{"compound": "amorphous InGaZnO4 quenched at 270 K/ps", "system": "Ga atom (with a share of the trapped electrons; neighbours O at 1.90, 1.95 and 1.97 Å; nearest metal In at 2.76 Å; 1.08 Å from the defect) at an O vacancy (charge 0; the missing O was bonded to 2 In and 1 Ga; nearest metals Ga at 1.1 Å, In at 2.0 Å, In at 3.0 Å, Zn at 3.2 Å and In at 3.6 Å)", "method": "HSE06 on r2SCAN geometries", "remark": "such values missed their lab check; a learned potential made the glass; includes a lasting rearrangement of the glass", "⁷¹Ga quadrupole coupling C_Q (eQV_zz/h) [MHz]": -24.2, "electric field gradient asymmetry parameter": 0.53}